formula	system	method	remark	initial-state Ga 1s core-level binding energy shift relative to the Ga average in the defect-free film [eV]	initial-state Ga 1s core-level shift (CLS) from the same atom's binding energy in the pristine structure [eV]
Ga2O3 (amorphous)	Ga atom (bonded to 4 O; 3.90 Å from the defect) at interstitial H (charge -1; as a hydroxyl; nearest metals Ga at 2.4 Å, Ga at 2.5 Å, Ga at 2.5 Å, Ga at 2.6 Å and Ga at 2.9 Å)	DFT (r2SCAN)	not checked against measurements; a learned potential made the glass; metals trap two of the electrons, and in HSE06 such forms are almost never as stable as charge +1; without the cell's charged background, about 0.2 eV higher per unit of positive charge; with the core hole its sign may differ	0.20	-0.10
amorphous In-Ga-Zn oxide (In:Ga:Zn = 1:3:2)	Ga atom (bonded to 4 O; 3.72 Å from the defect) at an O vacancy holding two H (charge 0; as two H on metals; the missing O was bonded to 2 In, 1 Ga and 1 Zn; nearest metals In at 1.6 Å, Ga at 1.8 Å, Zn at 2.7 Å, In at 3.3 Å and Ga at 3.8 Å)	DFT (r2SCAN)	not checked against measurements; a learned potential made the glass; the structure isn't a minimum in HSE06; includes a lasting rearrangement of the glass; with the core hole its sign may differ	0.29	-0.04
amorphous phase of In-Ga-Zn-O with 1:3:6 cation stoichiometry	Ga atom (bonded to 4 O; 3.39 Å from the defect) at interstitial H (charge -1; as H on metal; nearest metals Zn at 1.6 Å, Zn at 1.6 Å, In at 2.7 Å, Zn at 3.1 Å and Zn at 3.2 Å)	DFT (r2SCAN)	not checked against measurements; a learned potential made the glass; usually not the lowest form at this charge; includes a lasting rearrangement of the glass; without the cell's charged background, about 0.2 eV higher per unit of positive charge; with the core hole its sign may differ	-0.56	-0.42
amorphous phase of In-Ga-Zn-O with 2:2:1 cation stoichiometry	Ga atom (bonded to 4 O; 2.89 Å from the defect) at interstitial H (charge +1; as a hydroxyl; nearest metals Zn at 2.4 Å, In at 2.6 Å, In at 2.7 Å, Zn at 2.8 Å and Ga at 2.9 Å)	DFT (r2SCAN)	not checked against measurements; a learned potential made the glass; without the cell's charged background, about 0.2 eV higher per unit of positive charge; with the core hole its sign may differ	0.24	-0.17
InGaZnO4 (amorphous)	Ga atom (neighbours O at 1.86, 1.92, 1.94 and 1.96 Å; H at 1.65 Å; nearest metal Zn at 2.81 Å; 1.65 Å from the defect) at interstitial H (charge -1; as H on metal; nearest metals Ga at 1.7 Å, Zn at 1.7 Å, Zn at 2.8 Å, Ga at 3.1 Å and Zn at 3.2 Å)	DFT (r2SCAN)	not checked against measurements; a learned potential made the glass; usually not the lowest form at this charge; without the cell's charged background, about 0.2 eV higher per unit of positive charge; with the core hole its sign may differ	-0.28	-0.23
indium gallium oxide (amorphous, 1 In per 1 Ga)	Ga atom (neighbours O at 1.86, 1.86, 1.90, 1.91 and 2.13 Å; nearest metal In at 2.99 Å; 3.01 Å from the defect) at an O vacancy (charge +2; the missing O was bonded to 1 In and 2 Ga; nearest metals Ga at 1.7 Å, Ga at 1.8 Å, In at 2.1 Å, Ga at 3.0 Å and Ga at 3.2 Å)	DFT (r2SCAN)	not checked against measurements; a learned potential made the glass; without the cell's charged background, about 0.2 eV higher per unit of positive charge; with the core hole its sign may differ	-0.67	-0.39
amorphous phase of In-Ga-Zn-O with 1:2:1 cation stoichiometry	Ga atom (bonded to 5 O; 3.70 Å from the defect) at an O vacancy holding one H (charge -1; as H on metal; the missing O was bonded to 1 Ga and 3 Zn; nearest metals Zn at 1.7 Å, Zn at 1.8 Å, Zn at 2.3 Å, Ga at 2.8 Å and In at 3.5 Å)	DFT (r2SCAN)	not checked against measurements; a learned potential made the glass; metals trap two of the electrons, and in HSE06 such forms are almost never as stable as charge +1; without the cell's charged background, about 0.2 eV higher per unit of positive charge; with the core hole its sign may differ	-0.44	-0.15
amorphous In-Ga-Zn oxide (In:Ga:Zn = 4:1:1)	Ga atom (bonded to 4 O; 3.74 Å from the defect) at an O vacancy (charge 0; the missing O was bonded to 4 In; nearest metals In at 1.6 Å, In at 2.0 Å, In at 2.2 Å, In at 2.6 Å and Ga at 3.7 Å)	DFT (r2SCAN)	not checked against measurements; a learned potential made the glass; it may ionize in a larger cell; with the core hole its sign may differ	0.01	0.13